First-principles data

Al2Ni2LaMg in P-3m1 was studied in r2SCAN meta-GGA, where its heat of formation equals -0.43 eV/atom.

KOsO3 in Pm-3m was studied in GGA-PBEsol, where its heat of formation equals -1.33 eV/atom.